* reaction MoCp(CO)2(NO)* → Mo(CO)2(NO)* + (Cp)* on Mo(110) precovered with 1.1 (Cp) per nm², slab area 1.75 × 10⁻¹⁴ cm² per cell: r2SCAN+rVV10//rev-vdW-DF2 (remark: the same calculation in rev-vdW-DF2 missed its lab check on clean surfaces' barriers; DFT didn't follow the whole path) energy of the transition state relative to the gas-phase reactant -4.07 eV
* O2* dissociation to 2 O* on Ru(10-15) pre-covered with 8.9 O atoms/nm², slab area 1.35 × 10⁻¹⁴ cm² per cell: r2SCAN+rVV10//rev-vdW-DF2 (remark: the same calculation in rev-vdW-DF2 missed its lab check on clean surfaces' barriers; the layer rearranges into a higher form than its reference, and a lower one may exist; the search may have missed a lower arrangement of the layer; any barrier to entering the layer is left out) energy of the transition state relative to the gas-phase reactant -1.29 eV
* the reaction BF3* → BF2* + F* on Rh(211): RPBE//rev-vdW-DF2 energy of the transition state relative to the gas-phase reactant 1.05 eV